First-principles data

bare Mo(110) slab, reaction MoO2Cl2 → MoO2Cl* + Cl* at a full inhibitor layer of (dimethylamino)dimethyl(octyl)silane (bound by SiMe2(nOct)(NMe2) → SiC12H28N* + ½ H2; 2.6 per nm²), 1.54 nm² cell, gas at 10 Pa by transition-state theory on r²SCAN+rVV10 (remark: not checked against measurements; from a constrained structure, not a true saddle; the adsorbed precursor is ionized, so this holds only at about one per cell; the inhibitors move aside, over an unknown barrier; the top may be a constrained point on the way into the layer; with estimated vibrations) → log10 of the prefactor of the reaction from the adsorbed state in s⁻¹ (400 °C) 12.2, log10 of the rate constant of the reaction from the adsorbed state in s⁻¹ (400 °C) 0.6